Computed values

crystal & symmetry & system & theory & remark & result \\
\hline
YAgOTe & R3m, rhombohedral & - & PBEsol & doubtful & N(E) within ~0.2 eV of E$_F$ 0.307 states/eV per atom \\
ZrRu$_2$Nb$_2$N$_5$ & Imm2, orthorhombic & P = 15 GPa & PBE & - & N(E) within ~0.2 eV of E$_F$ 0.474 states/eV per atom \\
NbW$_2$Si$_6$ & Fmmm, orthorhombic & ε_[001] = +1%, uniaxial & PBEsol & - & N(E) within ~0.2 eV of E$_F$ 0.271 states/eV per atom; total energy per atom referenced to zero strain 1.752 meV per atom; uniaxial stress (+ tensile, − compressive) 4.318 GPa \\
Ti2AlC MAX phase & P63/mmc & at 3 GPa & PBE & - & N(E) within ~0.2 eV of E$_F$ 0.345 states/eV per atom \\
hcp elemental cadmium & - & - & PBE & - & N(E) within ~0.2 eV of E$_F$ 0.263 states/eV per atom; Fermi velocity averaged over the Fermi surface 12.84 10⁵ m/s \\
CaGaN & P4/nmm, tetragonal & - & LDA & - & N(E) within ~0.2 eV of E$_F$ 0.142 states/eV per atom \\
Si$_4$Ge$_3$C & P-43m, cubic & ε_[111] = +3%, uniaxial & PBE & - & N(E) within ~0.2 eV of E$_F$ 0.067 states/eV per atom; total energy per atom referenced to zero strain 9.021 meV per atom; uniaxial stress (+ tensile, − compressive) 5.201 GPa \\
Ag & R-3m & +1.5% uniaxial strain along [1-100] & SCC-DFTB (tight binding) & - & N(E) within ~0.2 eV of E$_F$ 0.345 states/eV per atom; Fermi velocity averaged over the Fermi surface 11.20 10⁵ m/s; total energy per atom referenced to zero strain 0.857 meV per atom; uniaxial stress (+ tensile, − compressive) 0.736 GPa \\
MoSnSe$_4$ & - & two-dimensional crystal & PBE & - & N(E) within ~0.2 eV of E$_F$ 0.587 states/eV per atom \\
ZrNbSi$_2$ & Pmmm, orthorhombic & P = 5 GPa & PBE & - & N(E) within ~0.2 eV of E$_F$ 0.556 states/eV per atom \\
Cu2Sb & P4/nmm & +1.5% biaxial strain in the (001) plane & LDA & - & N(E) within ~0.2 eV of E$_F$ 0.277 states/eV per atom; total energy per atom referenced to zero strain 3.935 meV per atom; mean in-plane stress (negative in compression) 2.354 GPa \\
WReSe$_4$ & P-6m2, hexagonal & P = 3 GPa & r2SCAN & - & N(E) within ~0.2 eV of E$_F$ 0.498 states/eV per atom \\